First-principles data

## the gas-phase ligand exchange Co(Me-amd)2 + AlCl3 → Co(Me-amd)Cl + Al(Me-amd)Cl2, Me-amd: N,N'-dimethylacetamidinate
ωB97X-D3(BJ) results
Co–N interatomic distance for the bond that reacts in the first reactant: 2.03 Å
Mayer's bond order for the reacting cobalt-nitrogen bond in the first-listed reactant: 1.08
Co Hirshfeld charge (first reactant): 0.37 e
bond distance d(Al–Cl) (reactant 2, reacting bond): 2.07 Å
second-reactant Mayer bond order for the Al–Cl bond that undergoes reaction: 1.27
net atomic charge of Al in the second reactant from Hirshfeld analysis: 0.54 e